{"formula": "triclinic Cu2HgBrCl2I", "sg": "P1", "case": "+1.6% (001) biaxial strain", "xc": "PET-OMat-S (machine-learned potential)", "V/N [Å³/atom]": 29}
{"formula": "K2NiF4-type Rb2MgF4", "sg": "I4/mmm", "xc": "vdW-DF3-opt2", "V/N [Å³/atom]": 16}